{"formula": "PdAuCuSn2", "case": "(11-20) film, about 9 Å thick (on the ordered crystal's own axes)", "xc": "HSEsol", "work function Φ [eV]": 4.63}
{"formula": "Ti2Co3Ge", "sg": "P6_3/mmc, #194", "case": "As dopant on a Ge site (As_Ge), 1/6 substitution", "xc": "r2SCAN", "cell length a [angstrom]": 4.818, "unit-cell parameter c [angstrom]": 7.427, "average nearest-neighbor distance at the 6-coordinate dopant site [angstrom]": 2.342, "relative variation of the volume per atom [%]": -0.112}
{"formula": "PdAg2F5", "sg": "P-1, #2", "case": "neutral vacancy on the Ag sublattice (V_Ag), supercell size: 32 atoms", "xc": "PBEsol+DMFT", "largest lasting magnetic moment of any d shell in the paramagnetic regime [μB]": 1.557, "max. d-shell μ_inst [μB]": 1.691}
{"formula": "HfZn3AlGa2", "sg": "C2/m", "xc": "LDA", "density of states within about 0.4 eV of the Fermi energy [states/eV per atom]": 0.302}
{"formula": "Li4CaSc3", "sg": "Cmmm", "xc": "HSE06", "calculated band gap Eg [eV]": 0.00}
{"formula": "Au4Ga3Sn3", "sg": "P3m1, #156", "case": "neutral vacancy on the Au sublattice (V_Au) (site 1 of 4), supercell size: 40 atoms", "xc": "TPSS", "density of states within about 0.4 eV of the Fermi energy [states/eV per atom]": 0.368}
{"formula": "ordered Zr2Se0.5S0.5", "sg": "C2/m, #12", "xc": "PET-OMAD-S (machine-learned potential)", "bulk modulus K [GPa]": 107}
{"formula": "LiB6C", "sg": "Amm2", "case": "Mg substituting for Li, 1 in 8", "xc": "PBEsol", "remark": "doubtful", "total magnetization of the cell [μB]": 0.250, "maximum spin magnetic moment on a single atom [μB]": 0.016}
{"formula": "LaIrZn11", "sg": "P-1, #2", "case": "neutral vacancy on the Zn sublattice (V_Zn) (next to 1 Ir, 1 La and 12 Zn), 26-atom supercell, referenced to the pure elements", "xc": "r2SCAN", "energy of formation [eV]": 1.05}
{"formula": "CoNi2Al2", "sg": "R-3m, #166", "xc": "r2SCAN", "density of states within about 0.2 eV of the Fermi energy [states/eV per atom]": 0.563, "spin polarization P close to the Fermi level [%]": 3.29, "maximum spin magnetic moment on a single atom [μB]": 1.381}
{"formula": "ScNi6P4", "sg": "P-6m2, #187", "case": "neutral vacancy on the P sublattice (V_P) (9-fold site), 33-atom supercell, referenced to the pure elements", "xc": "HSE06", "remark": "doubtful: it includes the strain energy of another functional's geometry", "energy of formation [eV]": 2.34}
{"formula": "Hf6N5", "sg": "C2/m", "case": "(110) surface, 9.1 Å film", "xc": "HSE06", "remark": "doubtful: it includes the strain energy of another functional's geometry", "surface energy σ [J/m²]": 2.37}
{"formula": "chalcopyrite silver indium sulfide", "sg": "I-42d, #122", "case": "Lu dopant on an Ag site (Lu_Ag), 25% Lu-doped", "xc": "r2SCAN", "remark": "doubtful", "total magnetization of the cell [μB]": 0.294, "maximum spin magnetic moment on a single atom [μB]": 0.090}
{"formula": "(11-20) VMoC surface", "sg": "P3m1, #156", "case": "7.4 Å thick film", "xc": "HSE06", "calculated band gap Eg [eV]": 0.00, "experiment": "bulk VMoC (hexagonal): band gap 0 eV (a metal, no gap)"}
{"formula": "Cu2HfP2", "sg": "P-3m1, #164", "case": "Ta dopant on a Hf site (Ta_Hf), 1/6 substitution", "xc": "PET-OMat-S (machine-learned potential)", "substitution energy [eV]": 1.82}
{"formula": "(010) MnAlSi surface", "sg": "Pnma, #62", "case": "7.6 Å thick film", "xc": "PBEsol", "work function Φ [eV]": 4.35}